DFT results

In experiments on unstrained ScB2 (P6/mmm), the resistivity is 55 μΩ cm. AlB2-type ScB2 (P6/mmm) (+4.5% shear strain between [11-20] and [0001]) was studied in PBEsol, where its resistivity ρ at 300 K equals 8.0 μΩ-cm.
tetragonal Nb3CN2 (I4/mmm, #139) was studied in PBEsol (remark: without LO-TO splitting), where its top zone-centre optical mode equals 648 cm-1.
Within Stillinger-Weber (force field), sphalerite (ZnS) (+2% biaxial strain in the (001) plane, other dimensions held) is found to have a strain energy per atom of 7.470 meV atom⁻¹ and an average of the two in-plane principal stresses (tension taken as positive) of 2.904 GPa.
zinc-blende AlAs (F-43m) (-1% uniaxial strain along [001]) was studied in PBE+D3(BJ), where its hole conductivity effective mass (directional harmonic mean) equals 0.240 m0, its strain energy per atom equals 0.522 meV atom⁻¹ and its σ_uniaxial (tensile > 0) equals -0.724 GPa.